Simulation summary

compound  case  method  remark  result
indium-doped 4H-SiC (P6_3mc) containing 1.3×10²¹ cm⁻³ of substitutional In_Si (2.78% of that sublattice)  periodic array of neutral dopants, site beside 4 C (hexagonal), at the undoped r2SCAN lattice, site symmetry 3m, no spin-orbit coupling  HSE06 on r2SCAN geometries  not checked against measurements; another form is close in energy, and other methods may prefer it; its carriers are neither clearly free nor bound; the valence band edge is ill-defined  dopant-induced shift ΔE of the lowest-lying sublevel of the minority-spin valence-band edge -0.193 eV; spectral weight of the lowest VBM-derived level (minority spin) 63 %; ΔE_VBM (doped − undoped, 2nd-lowest sublevel, minority spin) 0.670 eV; spectral weight of the next-to-lowest minority-spin level formed by the splitting of the top of the valence band 33 %
phosphorus-doped 4H-SiC (P6_3mc) containing 3.0×10²¹ cm⁻³ of substitutional P_C (6.25% of that sublattice)  periodic array of neutral dopants, site beside 4 Si (hexagonal), at the undoped r2SCAN lattice, site symmetry 3m, no spin-orbit coupling  HSE06 on r2SCAN geometries  not checked against measurements; another form is close in energy, and other methods may prefer it; its carriers are neither clearly free nor bound  doping shift ΔEv of the lowest-energy component of the split VB edge -0.439 eV; spectral weight in the lowest-energy level arising from valence band edge splitting 32 %; doping shift ΔEv of the second-lowest-energy component of the split VB edge 0.356 eV; spectral weight of the second-lowest VBM-derived level 62 %
monoclinic β-Ga₂O₃ (C2/m) with 4.17% of the Ga atoms replaced by B (1.6×10²¹ cm⁻³)  periodic array of neutral dopants, site beside 4 O, at the undoped r2SCAN lattice, site symmetry m, no spin-orbit coupling  DFT-r2SCAN  not checked against measurements; another form is close in energy, and other methods may prefer it  doping shift ΔEv of the lowest-energy component of the split VB edge -0.007 eV; spectral weight in the lowest-energy level arising from valence band edge splitting 8 %; doping shift ΔEv of the second-lowest-energy component of the split VB edge 0.036 eV; spectral weight of the second-lowest VBM-derived level 64 %; shift on doping of the third-lowest level into which the valence band edge splits 0.149 eV; spectral weight of the third-lowest level into which the valence band edge splits 10 %
GaN (P63mc) with Zn on 2.08% of the Ga sites (9.2×10²⁰ cm⁻³)  periodic array of neutral dopants, at the undoped r2SCAN lattice, no spin-orbit coupling  TASK on r2SCAN geometries  not checked against measurements  doping shift ΔEv of the lowest-energy component of the split VB edge -0.366 eV; spectral weight in the lowest-energy level arising from valence band edge splitting 11 %; doping shift ΔEv of the second-lowest-energy component of the split VB edge 0.120 eV; spectral weight of the second-lowest VBM-derived level 87 %